r²SCAN predicts that the point defect Cu_Cd in sphalerite-type cadmium telluride (spin-polarized, total moment 1 μB at charge state 0 and 0 μB at charge state -1) (remark: such values missed their lab check) has a reorganization energy in charge state 0, from the optimized geometry of charge state -1 of 0.07 eV, a Huang–Rhys factor in charge state 0, starting from the geometry of charge state -1 of 6.6, a ħω_eff, charge state q = 0, along the 0/-1 configuration coordinate of 7 meV, a reorganization energy in charge state -1, from the optimized geometry of charge state 0 of 0.08 eV, a Huang–Rhys factor in charge state -1, starting from the geometry of charge state 0 of 7.0 and a ħω_eff, charge state q = -1, along the 0/-1 configuration coordinate of 8 meV.